Computed values

Ta3NbMo4 (P4/mmm), Hf substituting for Nb, 1 in 4; r2SCAN+SOC (remark: doubtful: it includes the strain energy of another functional's geometry); substitution energy E$_{sub}$ 0.38 eV
Li14P2N6O3 (P-3), neutral Li vacancy (9-fold site), 25-atom cell, from the pure elements; r2SCAN+rVV10 (remark: doubtful: it includes the strain energy of another functional's geometry); energy of formation 2.33 eV
copper germanide (Cu$_3$Ge) (P6$_3$/mmc); HSE06; density of electronic states g(E) within roughly 0.4 eV on either side of the Fermi level 0.217 states/eV per atom
Y$_3$Cu (P4/mmm), (110) face, t$_{film}$ = 12.2 Å; SOGGA; density of electronic states g(E) within roughly 0.2 eV on either side of the Fermi level 1.597 states/eV per atom
tellurium (Te) (P3$_1$21), In$_{\mathrm{Te}}$, 1 of 27 replaced; r2SCAN; substitution energy E$_{sub}$ 0.07 eV
LiCaGaF6 (P312), neutral F vacancy, 27-atom cell, from the pure elements; vdW-DF-cx (remark: doubtful: it includes the strain energy of another functional's geometry); energy of formation 6.06 eV
WMo$_3$Se$_4$Te$_4$ (Cm), two-dimensional (2D) nanosheet, 1 ML; HSEsol (remark: doubtful); IP 5.92 eV
Li$_8$Rh$_4$Al$_3$Ga (P-43m); PBEsol; reflectivity at 589 nm 68.52 %; 589 nm refractive index 1.651; optical constant k at λ = 193 nm 1.121
TaPt$_2$ (I4/mmm), Al$_{\mathrm{Pt}}$, 1 of 18 replaced; PBEsol (remark: doubtful: the average over energy may be far from the value at the Fermi level itself, and can even change the other way); density of electronic states g(E) within roughly 0.4 eV on either side of the Fermi level 0.391 states/eV per atom
Ti2MnF9 (P-3m1); PET-OMat-S (machine-learned potential); bulk modulus 81 GPa
pentavanadium octasulfide (V$_5$S$_8$) (C2/m), Ta$_{\mathrm{V}}$ (site 2 of 3), 1 of 10 replaced; r2SCAN; unit-cell edge length a 11.30 Å; b lattice parameter 6.973 Å; lattice parameter c 8.073 Å; mean dopant–neighbour distance over the 9 closest atoms 2.687 Å
Cd2SSe (Pmmn); HSE06; calculated E$_g$^dir 0.805 eV